Within HISS, Cs2Ag2SeTe [P-6m2] is found to have a calculated bandgap energy of 1.17 eV. Within HSEsol+SOC, W2TiMoSe8 [Pmm2] is found to have a calculated bandgap energy of 0.00 eV. rhombohedral gadolinium oxyfluoride was studied in HSE06, where its calculated bandgap energy equals 6.21 eV. Within HSE06, Cu3SbTe2S2 [Cmm2] is found to have a calculated bandgap energy of 0.00 eV.